## wurtzite ZnO [P63mc]
GGA-PBEsol results
wavenumber of the lowest-lying optical phonon at the Brillouin zone centre (negative if imaginary): 88.33 cm⁻¹